LDA on r2SCAN+rVV10 geometries run on a free-standing (001) film of 6 cation layers cut from monoclinic (P21/c) Hf0.5Zr0.5O2, Hf and Zr in alternate planes, 2×1 cell, bare, doped with 2 Gd for Hf and 1 O vacancy per 53 Å² cell, dopants in the outermost cation layer at the face with the lower vacuum level before doping (remark: the same calculation in r2SCAN+rVV10 missed its lab check) finished: ΔE_seg with respect to the film centre (negative favours segregation) = -0.953 eV per Gd